Task: estimate the HSE06 result for SnSiS3 (R3c) (remark: doubtful: it includes the strain energy of another functional's geometry).
Answer: ΔH_mix relative to Si2S3 (R-3) and Sn2S3 (R-3) -125.8 meV atom⁻¹